Calculated properties

[r²SCAN] TaVW4C3 (#8): heat of formation = -0.23 eV/atom
[r2SCAN+rVV10] Pr5Th3S6 (#166), non-spin-polarized: heat of formation = -1.80 eV/atom
[GGA-PBE] ScV2Ga4 (I4/mmm): heat of formation = -0.41 eV/atom
[r2SCAN+rVV10] HgThSe2 (R-3m): heat of formation = -1.34 eV/atom